When Ca2IrInO6 [C2/m] is calculated with hybrid DFT (HSE06), the maximum spin magnetic moment on a single atom is 1.265 μB.

We ran DFT (r2SCAN) on Ag2SiSe3 [P2_1/c] and found that its V/N is 24 Å3/atom.

We ran DFT (PBEsol) on ScPt3Ge [P4mm] (on the lattice of YPt3Ge) and found that its single-crystal elastic constant C44 is 13.57 GPa.

When C3H5N3O8 [Cmc2_1] (at 2 GPa) is calculated with HISS, the calculated bandgap is 6.4 eV.

When Co2AlSi [Fm-3m] (spins alternating (110) planes) is calculated with DFT (r2SCAN), the V/N is 11 Å3/atom.

We ran rVV10 on C18H10Cl2As2 [P2_1/c] and found that its m_h* (harmonic average over directions) is 3.746 mₑ.

When Cd5S4Se [I4/m] (+2% uniaxial strain along [001], other dimensions held) is calculated with HSE03, the calculated bandgap is 0.7 eV.

We ran hybrid DFT (HSE06) on GdSn3 [P4/mmm] and found that its calculated bandgap is 0.0 eV.

We ran DFT (LDA) on NiB4 [R-3m] and found that its V/N is 7 Å3/atom.

We ran PBEsol+DMFT on KLaFeCl6 [P312] and found that its maximum dynamically screened moment of a d shell in the paramagnetic state is 3.878 μB and its highest instantaneous on-site magnetic moment of the d electrons is 3.894 μB.

When CuIn3 [P6_3/mmc] is calculated with DFT (PBEsol), the V/N is 22 Å3/atom.

We ran hybrid DFT (HSE06) on YCuS2 [C2/m] and found that its a-axis length is 14.12 Å, its unit cell dimension b is 3.919 Å, its unit-cell parameter c is 6.906 Å, its density ρ is 4.319 g cm⁻³, its mean nearest-neighbour distance is 2.435 Å and its cell angle beta (conventional cell) is 119.4 °.

When LiVTe2 [P6_3/mmc] is calculated with hybrid DFT (HSE06), the average electron effective mass is 0.58 mₑ.

When InGeP [P3m1] (+1.5% biaxial strain in the (0001) plane) is calculated with B1WC, the calculated bandgap is 0.6 eV.

When PdV2S6 [C2/m] is calculated with r2SCAN+D3(BJ), the V/N is 17 Å3/atom.

When VMnFeMg [F-43m] is calculated with MACE-MPA-0 (machine-learned potential), the min. optical phonon freq. at Γ (imag. as negative) is 159.2 cm⁻¹.